{"formula": "the reaction hfac* + H2O* → Hhfac* + OH* on Ir(100)", "case": "Hhfac: hexafluoroacetylacetone (enol), hfac: hexafluoroacetylacetonate", "xc": "harmonic transition-state theory on r2SCAN+rVV10//rev-vdW-DF2", "remark": "the same calculation in rev-vdW-DF2 missed its lab check on barriers; a lower minimum lies just before the saddle", "log10(kf/s⁻¹) at 200 °C, per site at unit coverages": 9.4, "log10(kf/s⁻¹) at 300 °C, per site at unit coverages": 9.6, "log10(kf/s⁻¹) at 400 °C, per site at unit coverages": 9.8}
{"formula": "the reaction Rh(C2H4)2(acac)* → Rh(CH3C(O)CHC(CH2)O)(C2H4)2* + H* on Rh(111) precovered with 6.4 CH3 per nm²", "case": "1.57 nm² cell, acac: acetylacetonate", "xc": "harmonic transition-state theory on rev-vdW-DF2", "remark": "this method missed its lab check on clean surfaces' barriers; the barrier may be too high, as the path starts above the reactants' lowest state; may be too fast, as any rise to the separated fragments isn't counted", "log10 k_fwd (s⁻¹) at 200 °C": 1.5, "log10 k_fwd (s⁻¹) at 300 °C": 3.0, "log10 k_fwd (s⁻¹) at 400 °C": 4.2}
{"formula": "loss of one O atom from adsorbed HCHO to the Ru(0001) surface, leaving CH2* and O*, at a C2H5 precoverage of 5.9 per nm²", "case": "surface cell area 1.02 nm²", "xc": "harmonic transition-state theory on rev-vdW-DF2", "remark": "this method missed its lab check on clean surfaces' barriers", "log10 k_fwd (s⁻¹) at 200 °C": 4.2, "log10 k_fwd (s⁻¹) at 300 °C": 5.8, "log10 k_fwd (s⁻¹) at 400 °C": 6.9}
{"formula": "(CH3)3CNH2(ads) → CH3C(CH2)(CH3)NH2(ads) + H(ads) on Mo(110) at a F precoverage of 10.7 nm⁻²", "case": "surface cell area 1.12 nm²", "xc": "harmonic transition-state theory on r2SCAN+rVV10//rev-vdW-DF2", "remark": "the same calculation in rev-vdW-DF2 missed its lab check on clean surfaces' barriers; the layer rearranges into a higher form than its reference, and a lower one may exist; the layer has a lower arrangement that the search missed; may be too fast, as any rise to the separated fragments isn't counted", "log10 k_fwd (s⁻¹) at 200 °C": 5.3, "log10 k_fwd (s⁻¹) at 300 °C": 6.5, "log10 k_fwd (s⁻¹) at 400 °C": 7.3}
{"formula": "the reaction SiH3N(CH3)2* → SiH2N(CH3)2* + H* on Si-terminated CoSi2(111) precovered with 3.4 (EtCp) per nm²", "case": "1.49 nm² cell", "xc": "harmonic transition-state theory on optB88-vdW//rev-vdW-DF2", "remark": "the same calculation in rev-vdW-DF2 missed its lab check on clean surfaces' barriers; the layer has a lower arrangement that the search missed; the barrier may be too high, as the path starts above the reactants' lowest state; may be too fast, as any rise to the separated fragments isn't counted", "log10 k_fwd (s⁻¹) at 200 °C": -9.0, "log10 k_fwd (s⁻¹) at 300 °C": -5.7, "log10 k_fwd (s⁻¹) at 400 °C": -3.4, "common logarithm of the reaction probability per surface collision from the gas phase at 300 °C, layer blocking not included": -17.4}